BeCu2PbSe4 [Ama2] by MACE-MPA-0 (machine-learned potential) → volume per atom 23.0 Å^3/atom
TaRu3 intermetallic [Pmm2] by revTPSS (remark: doubtful: it includes the strain energy of another functional's geometry) → heat of formation -0.09 eV per atom
LaCoGe6 [P4/mmm] by PET-OMat-S (machine-learned potential) → lowest q = 0 optical phonon frequency ν_opt (minus sign if imaginary) 18.87 cm-1
CuGeS3 [P21/m] by vdW-DF-C09 (remark: doubtful: it includes the strain energy of another functional's geometry) → heat of formation -0.30 eV per atom
indium gallium aluminum phosphide InGa2Al2P5 [C2221] by DFT-HSE06 → calculated direct band gap 2.310 eV
Tl2CaMn2Te4 [C2/m] by DFT-r2SCAN → average Tl-site bond length (14 nearest neighbors) 3.934 Å
PdFe6 intermetallic [C2/m] by PBEsol+DMFT → largest paramagnetic-state d-shell local moment at long times 2.266 Bohr magnetons, largest unscreened (instantaneous) d-shell local moment 2.607 Bohr magnetons
WV3CN2 [Imm2], -1.2% biaxial strain parallel to (010) by PET-OMAD-S (machine-learned potential) → volume per atom 9.6 Å^3/atom
Sr3CdO4 [Pm-3m] by DFT-r2SCAN → calculated direct band gap 1.204 eV
calcium lutetium gold phosphide Ca2LuAu7P3 [I-4m2] by DFT-r2SCAN → volume per atom 19.8 Å^3/atom
LiZrPdIn intermetallic [P4/nmm], fixed LiZrNiIn cell by DFT-r2SCAN → near-Fermi-level density of states (DOS, window half-width ≈ 0.2 eV) 0.479 states/eV per atom
C2H4S2 [Pna21], shear strain of +1.5% between the [010] and [100] directions by HSE06+D3 (remark: doubtful: the cell may not be fully relaxed) → electron effective mass 2.41 m_e